Calculated properties

[r²SCAN] intermetallic MnPt9Cu2 [P4/mmm]: 3d orbital population per Mn atom (occupied states) = 5.5, band center ε_3d − EF of occupied Mn states = -2.97 eV, 5d orbital population per Pt atom (occupied states) = 9.0, band center ε_5d − EF of occupied Pt states = -3.47 eV, 3d orbital population per Cu atom (occupied states) = 9.7, band center ε_3d − EF of occupied Cu states = -2.34 eV